Computed values

When La2Te2HF [P-6m2, No. 187] is calculated with DD-r2SCANH, the computed bandgap is 2.53 eV.
When InSeCl [Pmmn] is calculated with HSE06+D3, the computed bandgap is 1.70 eV.
We ran r2SCAN+D3(BJ) on MoReS2Te2 [Cm, No. 8] (shear strain of +3.6% between the [001] and [010] directions) and found that its computed bandgap is 0.00 eV.
We ran DFT (LDA) on Ca2TeSe2 [I4/mmm, No. 139] (remark: doubtful: the gap is so narrow that the bands may be crossed or inverted) and found that its computed bandgap is 0.08 eV.
When Mg2AgGaTe3Se [Cc, No. 9] is calculated with DFT (PBEsol), the computed bandgap is 0.36 eV.
We ran WC on TaNb2Co2Al7 [Cm, No. 8] and found that its computed bandgap is 0.00 eV.
When Pt3Pd5 [I-4m2, No. 119] is calculated with BEEF-vdW, the computed bandgap is 0.00 eV.
We ran hybrid DFT (HSE06) on Fe3Ni7 [C2/m, No. 12] (+3% isotropic strain within the (001) plane) and found that its computed bandgap is 0.00 eV.